## monoclinic As4HfNi2Pd2TiZr (space group Pm), neutral arsenic-site vacancy (V_As) (7-fold site), 44 atoms per supercell, pure elements as reference
PBEsol results
formation energy E_f: 3.3 eV

## Ga2BiSbO8 (space group Cmmm), neutral Ga vacancy, 48-atom cell
r2SCAN+D4 results
net spin magnetic moment per cell: 3 μ_B
highest spin moment of any atom: 0.757 μ_B

## tetragonal CoFe5Ni4 (space group P4/mmm), iron-site zinc (Zn_Fe) (site 2 of 3), doped with 10% zinc
PBEsol results
average DOS within approximately ±0.4 eV of the Fermi level: 0.875 states/eV per atom
spin polarisation in the vicinity of the Fermi level: -31.04 %
net spin magnetic moment per cell: 30.42 μ_B
highest spin moment of any atom: 2.615 μ_B

## tetragonal MnSe4SiTl2(100) slab (space group I-42m), 4.0 Å thick film
r2SCAN results
remark: not the ground state
electron affinity: 4.7 eV

## tetragonal Fe3Ni3Pt2 (space group P4mm), neutral hydrogen interstitial (H_i), 32 atoms per supercell, pure elements as reference
BEEF-vdW results
remark: doubtful: it includes the strain energy of another functional's geometry
formation energy E_f: 0.3 eV

## brownmillerite Al2Ca2O5, calcium-site silver (Ag_Ca), 1/8 substitution
PBEsol+D3(BJ) results
remark: doubtful: it includes the strain energy of another functional's geometry
substitutional energy: 7.4 eV

## cubic MgPd2Zr(110) slab (space group Fm-3m), 9.2 Å thick film
r2SCAN results
work function: 3.9 eV

## Ta5Al3 (space group Cmmm), Si substituting for Al (next to 4 Al and 8 Ta), 1 in 12
GAM results
substitutional energy: -0.9 eV